Simulation summary

HSE06@PBE run on TaNb2AsO10 (Pm), at 4 GPa finished: computed direct gap Eg,dir = 2.442 eV
DFT (PBEsol) run on Ba3HfZr2O9 (P4/mmm, No. 123), at 3 gigapascals finished: computed direct gap Eg,dir = 3.403 eV